Computed values

When the (010) surface of Nb29N49 [Cm] is calculated with GGA-PBEsol, the surface energy is 0.68 J/m2.
When a (010) slab of orthorhombic Rb$_{4}$Ta$_{5}$W$_{10}$N$_{20}$ [No. 25] is calculated with r²SCAN+rVV10, the surface energy is 2.52 J/m2.
When a (0001) slab of rhombohedral Bi$_{2}$Sb$_{2}$Te$_{7}$ [No. 166] is calculated with r²SCAN+D4, the surface energy is 0.14 J/m2.
We ran r2SCAN meta-GGA on a (110) slab of orthorhombic Zr$_{2}$Ge$_{3}$ [No. 59] and found that its surface energy is 1.35 J/m2.
When the (11-1) surface of Mo3(OH)I5 [C2/c] is calculated with r2SCAN meta-GGA, the surface energy is 0.10 J/m2.
We ran GGA-PBEsol on a (0001) slab of trigonal Co$_{3}$Ir$_{2}$Zn$_{2}$Ga$_{4}$ [No. 164] (ISPIN = 1) and found that its surface energy is 1.39 J/m2.
When the (101) surface of Cu2ZrO4 [I41/a] is calculated with r²SCAN+U, the surface energy is 1.74 J/m2.
We ran r²SCAN+rVV10 on the (100) surface of Rb2In2Te3Se [Fmm2] (remark: may be polar) and found that its surface energy is 0.76 J/m2.
We ran r2SCAN meta-GGA on a (112) slab of tetragonal CsPd$_{2}$P$_{4}$ [No. 139] and found that its surface energy is 0.38 J/m2.
When the (21-30) surface of ErIr2Al3 [P6/mmm, no. 191] is calculated with r2SCAN meta-GGA, the surface energy is 1.75 J/m2.
When a (11$\bar{2}$0) slab of rhombohedral Sr$_{3}$Ir$_{2}$O$_{9}$ [No. 167] is calculated with r2SCAN meta-GGA, the surface energy is 0.65 J/m2.
We ran r2SCAN meta-GGA on the (130) surface of Hf3Co2CuInSb2 [Imm2] (no spin) and found that its surface energy is 1.97 J/m2.
We ran r2SCAN meta-GGA on a (211) slab of tetragonal Zr$_{2}$WRu$_{5}$B$_{2}$ [No. 127] and found that its surface energy is 2.95 J/m2.
We ran r2SCAN meta-GGA on a (001) slab of orthorhombic LuSI [No. 59] and found that its surface energy is 0.02 J/m2.
When a (013) slab of orthorhombic Ta$_{3}$VP$_{4}$ [No. 25] is calculated with GGA-PBEsol, the surface energy is 2.59 J/m2.
When a (100) slab of tetragonal Mg$_{15}$BeO$_{16}$ [No. 137] is calculated with r2SCAN meta-GGA (remark: perhaps lowered by a distortion), the surface energy is 0.44 J/m2.